DFT results

Calculations on a Si atom (in SiH2; bonded to 2 H, and to O and Ge of the surface) of reacted Si2H6 (split into H3OSi (with OH from the slab, on Ge) and H4Si (with no bond to the surface)) on OH/H-terminated Ge(100)-(2×1) (one of each per dimer, all OH on the same side of the dimer row) (surface concentration Γ = 0.78 nm⁻²) with r2SCAN+rVV10 (remark: other products may be lower) yield a bonded Si–H distance of 1.48 Å, a Si–O(surf) bond length of 1.67 Å, a Si–Ge(surf) bond length of 2.39 Å and a height z (z = 0 at the top heavy atom of the adsorbate-free surface) of 0.5 Å. Calculations on a Si atom (in SiH3; bonded to 3 H, and to O of the surface) of the adsorbed product of the step O-H* + SiH3(NiPr2) → O-SiH3* + HNiPr2 on TiN(111) with a complete O monolayer at the would-be N positions and 1/3 ML of H bound to O (surface concentration Γ = 1.08 nm⁻²) with r2SCAN+rVV10 (remark: an idealized termination; the product may have lower forms) yield a bonded Si–H distance of 1.48 Å, a Si–O(surf) bond length of 1.68 Å and a height z (z = 0 at the top heavy atom of the adsorbate-free surface) of 1.7 Å. Calculations on a surface Si atom (bonded to H and 2 Si, and to O of the adsorbate; 1.3 Å above the adsorbate-free surface's top heavy atom) beside reacted H2O2 (split into 2 × OH (on Si)) on Si(110), with one H on each top Si atom (coverage 0.80 per nm²) with r2SCAN+rVV10 (remark: other products may be lower) yield a bonded Si–H distance of 1.50 Å, a smallest bond length d(Si–Si) of 2.37 Å, a maximum bond distance r_max(Si–Si) of 2.38 Å and an interatomic distance of the Si-O bond (substrate to adsorbate) of 1.68 Å.